Relaxed structures from a DFT study of the reaction SiCl4(g) → SiCl3* + Cl* (dissociative adsorption; SiCl3 goes to the Si rest atom and Cl to the Si adatom) at an adatom and the nearest rest atom (bare Si and bare Si) on clean Si(111)-2×2 with adatoms

They can include metastable forms, forms that only their symmetry keeps from distorting, and reference structures, such as a clean host or a free molecule. Many lattices were held, and may come from another functional. Learned potentials proposed many of the starting structures, and made any amorphous part.

A slab (4 Cl, 12 H and 100 Si atoms), relaxed in r2SCAN+rVV10 with the first 36 atoms held:
116
Lattice="13.3149 0 0 6.6575 11.5311 0 0 0 30" pbc="T T F"
H 0 0 6
H 6.657 0 6
H 3.329 1.922 6
H 9.986 1.922 6
H 6.658 3.844 6
H 13.315 3.844 6
H 3.329 5.766 6
H 9.986 5.766 6
H 6.657 7.687 6
H 13.315 7.687 6
H 9.986 9.609 6
H 16.644 9.609 6
Si 0 0 7.49
Si 6.657 0 7.49
Si 3.329 1.922 7.49
Si 9.986 1.922 7.49
Si 6.658 3.844 7.49
Si 13.315 3.844 7.49
Si 3.329 5.766 7.49
Si 9.986 5.766 7.49
Si 6.657 7.687 7.49
Si 13.315 7.687 7.49
Si 9.986 9.609 7.49
Si 16.644 9.609 7.49
Si 2.219 0 8.275
Si 8.877 0 8.275
Si 5.548 1.922 8.275
Si 12.205 1.922 8.275
Si 2.219 3.844 8.275
Si 8.877 3.844 8.275
Si 5.548 5.766 8.275
Si 12.205 5.766 8.275
Si 8.877 7.687 8.275
Si 15.534 7.687 8.275
Si 5.548 9.609 8.275
Si 12.205 9.609 8.275
Si 2.212 0.005 10.638
Si 5.542 1.923 10.585
Si 12.207 1.921 10.634
Si 15.527 3.838 10.638
Si 8.875 3.852 10.634
Si 5.553 5.769 10.637
Si 12.208 5.77 10.585
Si 8.873 7.684 10.638
Si 15.53 7.691 10.638
Si 5.548 9.604 10.585
Si 12.211 9.607 10.637
Si 15.531 11.524 10.634
Si 4.448 0.018 11.391
Si 7.735 1.923 11.377
Si 4.449 3.826 11.391
Si 11.113 3.873 11.386
Si 14.399 5.765 11.401
Si 11.107 7.665 11.4
Si 17.763 7.709 11.401
Si 7.741 9.609 11.4
Si 17.769 11.5 11.386
Si 14.419 1.922 11.454
Si 7.767 5.767 11.455
Si 14.425 9.607 11.455
Si 4.475 0.056 13.745
Si 7.711 1.922 13.718
Si 4.475 3.788 13.745
Si 11.128 3.906 13.729
Si 17.786 11.467 13.728
Si 14.401 1.921 13.827
Si 7.773 5.777 13.829
Si 14.343 5.758 13.757
Si 11.129 7.615 13.756
Si 17.783 7.758 13.757
Si 7.685 9.614 13.756
Si 14.43 9.598 13.83
Si 9.994 1.92 14.165
Si 16.638 5.769 14.184
Si 9.981 9.604 14.183
Si 3.308 1.922 14.608
Si 6.673 3.85 14.621
Si 13.33 11.525 14.621
Si 13.305 0.007 14.667
Si 13.305 3.835 14.668
Si 9.979 5.755 14.667
Si 6.655 7.682 14.659
Si 13.314 7.692 14.66
Si 16.635 9.619 14.668
Si 9.984 1.922 16.397
Si 16.624 5.785 16.46
Si 9.966 9.597 16.458
Si 6.686 0.008 17.017
Si 3.32 1.924 17.002
Si 6.684 3.839 17.017
Si 13.198 3.945 17.076
Si 10.119 5.742 17.075
Si 13.235 7.551 17.065
Si 6.578 7.826 17.065
Si 16.776 9.635 17.076
Si 19.854 11.431 17.075
Si 9.006 0.169 17.642
Si 12.003 1.923 17.63
Si 9.005 3.677 17.64
Si 15.545 3.973 17.589
Si 5.416 5.79 17.591
Si 15.581 7.612 17.582
Si 8.923 7.765 17.576
Si 12.074 9.587 17.59
Si 8.886 11.405 17.587
Si 5.543 1.923 17.721
Si 12.194 5.762 18.182
Si 18.852 9.614 18.181
Si 16.628 5.775 18.874
Si 9.97 9.6 18.872
Si 9.997 1.925 19.047
Si 5.533 1.921 20.062
Cl 6.501 0.279 20.812
Cl 3.625 1.897 20.813
Cl 6.465 3.58 20.819
Cl 10.007 1.933 21.113

A slab (4 Cl, 12 H and 100 Si atoms), relaxed in r2SCAN+rVV10 with the first 36 atoms held:
116
Lattice="13.3149 0 0 6.6575 11.5311 0 0 0 30" pbc="T T F"
H 0 0 6
H 6.657 0 6
H 3.329 1.922 6
H 9.986 1.922 6
H 6.658 3.844 6
H 13.315 3.844 6
H 3.329 5.766 6
H 9.986 5.766 6
H 6.657 7.687 6
H 13.315 7.687 6
H 9.986 9.609 6
H 16.644 9.609 6
Si 0 0 7.49
Si 6.657 0 7.49
Si 3.329 1.922 7.49
Si 9.986 1.922 7.49
Si 6.658 3.844 7.49
Si 13.315 3.844 7.49
Si 3.329 5.766 7.49
Si 9.986 5.766 7.49
Si 6.657 7.687 7.49
Si 13.315 7.687 7.49
Si 9.986 9.609 7.49
Si 16.644 9.609 7.49
Si 2.219 0 8.275
Si 8.877 0 8.275
Si 5.548 1.922 8.275
Si 12.205 1.922 8.275
Si 2.219 3.844 8.275
Si 8.877 3.844 8.275
Si 5.548 5.766 8.275
Si 12.205 5.766 8.275
Si 8.877 7.687 8.275
Si 15.534 7.687 8.275
Si 5.548 9.609 8.275
Si 12.205 9.609 8.275
Si 2.215 0.006 10.635
Si 5.548 1.923 10.588
Si 12.212 1.922 10.635
Si 2.216 3.838 10.635
Si 8.873 3.851 10.636
Si 5.556 5.766 10.636
Si 12.206 5.766 10.588
Si 8.873 7.681 10.636
Si 15.531 7.694 10.635
Si 5.547 9.609 10.588
Si 12.212 9.61 10.635
Si 15.53 11.526 10.635
Si 4.45 0.021 11.392
Si 7.743 1.923 11.392
Si 4.45 3.824 11.392
Si 11.108 3.865 11.393
Si 14.401 5.766 11.391
Si 4.45 7.708 11.392
Si 11.108 7.667 11.392
Si 7.743 9.609 11.392
Si 17.765 11.511 11.391
Si 1.11 1.922 11.454
Si 7.767 5.766 11.458
Si 14.424 9.61 11.453
Si 4.475 0.066 13.744
Si 7.691 1.924 13.744
Si 4.476 3.779 13.743
Si 11.133 3.91 13.745
Si 14.349 5.767 13.742
Si 11.133 7.622 13.744
Si 4.476 7.753 13.744
Si 7.69 9.609 13.744
Si 17.791 11.466 13.742
Si 1.11 1.923 13.826
Si 7.767 5.766 13.833
Si 14.423 9.612 13.826
Si 9.987 1.921 14.172
Si 3.328 5.766 14.17
Si 9.985 9.609 14.17
Si 13.319 0.009 14.647
Si 3.32 1.923 14.647
Si 13.32 3.837 14.646
Si 13.32 7.696 14.645
Si 16.634 9.61 14.645
Si 13.318 11.526 14.647
Si 6.66 3.851 14.652
Si 9.979 5.766 14.654
Si 6.66 7.682 14.653
Si 9.979 1.935 16.444
Si 16.644 5.772 16.443
Si 9.981 9.614 16.442
Si 6.583 0.125 17.048
Si 3.469 1.926 17.048
Si 13.244 3.971 17.047
Si 13.243 7.569 17.045
Si 16.784 9.616 17.044
Si 19.897 11.415 17.046
Si 6.581 3.723 17.052
Si 10.127 5.772 17.054
Si 6.584 7.815 17.054
Si 8.929 0.1 17.562
Si 12.092 1.928 17.563
Si 8.926 3.756 17.571
Si 15.588 3.943 17.563
Si 5.437 5.769 17.568
Si 15.588 7.598 17.561
Si 8.929 7.787 17.569
Si 12.093 9.611 17.562
Si 8.927 11.442 17.563
Si 5.543 1.921 18.156
Si 12.211 5.77 18.151
Si 18.857 9.619 18.152
Si 9.982 1.926 18.847
Si 16.644 5.769 18.846
Si 9.983 9.613 18.846
Cl 6.861 4.181 20.932
Cl 9.696 5.865 20.935
Cl 6.815 7.479 20.968
Si 7.795 5.836 21.63
Cl 7.809 5.815 23.651

A slab (4 Cl, 12 H and 100 Si atoms), relaxed in r2SCAN+rVV10 with the first 36 atoms held:
116
Lattice="13.3149 0 0 6.6575 11.5311 0 0 0 30" pbc="T T F"
H 0 0 6
H 6.657 0 6
H 3.329 1.922 6
H 9.986 1.922 6
H 6.658 3.844 6
H 13.315 3.844 6
H 3.329 5.766 6
H 9.986 5.766 6
H 6.657 7.687 6
H 13.315 7.687 6
H 9.986 9.609 6
H 16.644 9.609 6
Si 0 0 7.49
Si 6.657 0 7.49
Si 3.329 1.922 7.49
Si 9.986 1.922 7.49
Si 6.658 3.844 7.49
Si 13.315 3.844 7.49
Si 3.329 5.766 7.49
Si 9.986 5.766 7.49
Si 6.657 7.687 7.49
Si 13.315 7.687 7.49
Si 9.986 9.609 7.49
Si 16.644 9.609 7.49
Si 2.219 0 8.275
Si 8.877 0 8.275
Si 5.548 1.922 8.275
Si 12.205 1.922 8.275
Si 2.219 3.844 8.275
Si 8.877 3.844 8.275
Si 5.548 5.766 8.275
Si 12.205 5.766 8.275
Si 8.877 7.687 8.275
Si 15.534 7.687 8.275
Si 5.548 9.609 8.275
Si 12.205 9.609 8.275
Si 2.215 0.006 10.636
Si 5.548 1.922 10.588
Si 12.212 1.921 10.635
Si 2.216 3.837 10.635
Si 8.874 3.85 10.636
Si 5.556 5.765 10.635
Si 12.206 5.765 10.588
Si 8.874 7.681 10.635
Si 15.531 7.693 10.635
Si 5.548 9.608 10.588
Si 12.213 9.609 10.636
Si 15.53 11.524 10.635
Si 4.45 0.02 11.392
Si 7.744 1.922 11.392
Si 4.45 3.823 11.391
Si 11.109 3.864 11.393
Si 14.401 5.765 11.391
Si 4.45 7.707 11.393
Si 11.109 7.667 11.392
Si 7.743 9.608 11.392
Si 17.765 11.509 11.391
Si 1.108 1.922 11.455
Si 7.768 5.766 11.455
Si 14.426 9.608 11.455
Si 4.475 0.066 13.745
Si 7.692 1.923 13.743
Si 4.476 3.779 13.742
Si 11.134 3.909 13.745
Si 14.349 5.766 13.742
Si 11.134 7.621 13.744
Si 4.476 7.752 13.744
Si 7.691 9.61 13.744
Si 17.792 11.464 13.742
Si 14.422 1.922 13.829
Si 7.769 5.768 13.829
Si 14.426 9.608 13.828
Si 9.987 1.92 14.169
Si 3.328 5.765 14.17
Si 9.986 9.608 14.171
Si 3.318 1.923 14.645
Si 6.662 3.853 14.643
Si 13.32 7.694 14.649
Si 16.637 9.608 14.649
Si 13.32 11.523 14.645
Si 0.003 0.006 14.651
Si 13.319 3.838 14.651
Si 9.98 5.765 14.653
Si 6.661 7.681 14.651
Si 9.987 1.928 16.44
Si 16.639 5.772 16.44
Si 9.985 9.615 16.444
Si 6.59 0.124 17.044
Si 3.469 1.927 17.044
Si 6.586 3.726 17.039
Si 13.242 3.974 17.054
Si 10.132 5.769 17.055
Si 13.24 7.562 17.051
Si 6.583 7.816 17.054
Si 16.79 9.612 17.052
Si 19.895 11.406 17.052
Si 8.933 0.097 17.566
Si 12.095 1.925 17.565
Si 8.929 3.751 17.56
Si 15.588 3.942 17.566
Si 5.437 5.767 17.56
Si 15.587 7.596 17.564
Si 8.931 7.786 17.567
Si 12.098 9.611 17.563
Si 8.928 11.442 17.564
Si 5.549 1.925 18.133
Si 12.205 5.768 18.17
Si 18.861 9.61 18.171
Si 9.981 1.925 18.844
Si 3.333 5.766 18.843
Si 9.989 9.616 18.845
Cl 7.133 4.665 20.803
Cl 4.316 3.142 21.649
Cl 7.193 1.469 21.669
Si 6.304 3.254 21.998
Cl 6.599 3.787 23.927

A slab (4 Cl, 12 H and 100 Si atoms), relaxed in r2SCAN+rVV10 with the first 36 atoms held:
116
Lattice="13.3149 0 0 6.6575 11.5311 0 0 0 30" pbc="T T F"
H 0 0 6
H 6.657 0 6
H 3.329 1.922 6
H 9.986 1.922 6
H 6.658 3.844 6
H 13.315 3.844 6
H 3.329 5.766 6
H 9.986 5.766 6
H 6.657 7.687 6
H 13.315 7.687 6
H 9.986 9.609 6
H 16.644 9.609 6
Si 0 0 7.49
Si 6.657 0 7.49
Si 3.329 1.922 7.49
Si 9.986 1.922 7.49
Si 6.658 3.844 7.49
Si 13.315 3.844 7.49
Si 3.329 5.766 7.49
Si 9.986 5.766 7.49
Si 6.657 7.687 7.49
Si 13.315 7.687 7.49
Si 9.986 9.609 7.49
Si 16.644 9.609 7.49
Si 2.219 0 8.275
Si 8.877 0 8.275
Si 5.548 1.922 8.275
Si 12.205 1.922 8.275
Si 2.219 3.844 8.275
Si 8.877 3.844 8.275
Si 5.548 5.766 8.275
Si 12.205 5.766 8.275
Si 8.877 7.687 8.275
Si 15.534 7.687 8.275
Si 5.548 9.609 8.275
Si 12.205 9.609 8.275
Si 2.216 0.006 10.636
Si 5.549 1.921 10.587
Si 12.212 1.922 10.635
Si 2.215 3.837 10.635
Si 8.873 3.85 10.636
Si 5.556 5.766 10.635
Si 12.206 5.765 10.587
Si 8.874 7.681 10.635
Si 15.53 7.694 10.636
Si 5.548 9.609 10.588
Si 12.213 9.61 10.636
Si 15.53 11.525 10.636
Si 4.45 0.021 11.393
Si 7.743 1.922 11.394
Si 4.451 3.823 11.389
Si 11.108 3.865 11.393
Si 14.401 5.766 11.392
Si 4.45 7.708 11.391
Si 11.108 7.667 11.392
Si 7.744 9.609 11.392
Si 17.765 11.51 11.392
Si 1.108 1.922 11.455
Si 7.767 5.766 11.456
Si 14.424 9.61 11.457
Si 4.477 0.065 13.746
Si 7.693 1.922 13.746
Si 4.477 3.776 13.74
Si 11.134 3.911 13.745
Si 14.35 5.766 13.743
Si 11.134 7.621 13.744
Si 4.476 7.753 13.743
Si 7.691 9.61 13.745
Si 17.792 11.466 13.743
Si 14.422 1.922 13.828
Si 7.768 5.767 13.829
Si 14.424 9.611 13.832
Si 9.989 1.923 14.173
Si 3.33 5.763 14.165
Si 9.986 9.608 14.173
Si 3.319 1.922 14.644
Si 13.319 3.838 14.649
Si 6.662 3.852 14.647
Si 6.661 7.681 14.65
Si 13.319 7.695 14.648
Si 16.636 9.609 14.647
Si 0.003 0.007 14.65
Si 9.979 5.766 14.652
Si 13.319 11.526 14.656
Si 9.979 1.925 16.444
Si 3.329 5.764 16.436
Si 9.991 9.614 16.445
Si 3.466 1.925 17.044
Si 6.584 3.724 17.047
Si 13.241 7.564 17.049
Si 16.787 9.612 17.046
Si 6.587 0.125 17.059
Si 13.239 3.971 17.05
Si 10.13 5.768 17.053
Si 6.583 7.817 17.052
Si 19.896 11.406 17.05
Si 15.59 7.591 17.543
Si 8.933 0.096 17.571
Si 12.094 1.922 17.566
Si 8.928 3.751 17.566
Si 15.585 3.94 17.561
Si 5.438 5.768 17.563
Si 8.931 7.785 17.565
Si 12.099 9.611 17.575
Si 8.928 11.439 17.563
Si 5.539 1.93 18.149
Si 12.206 5.768 18.166
Si 18.857 9.611 18.166
Si 9.99 1.919 18.849
Si 16.641 5.767 18.837
Si 9.985 9.61 18.848
Cl 14.879 9.24 20.555
Cl 7.114 0.699 21.369
Si 15.018 10.74 21.913
Cl 16.925 11.414 21.966
Cl 14.507 10.03 23.734
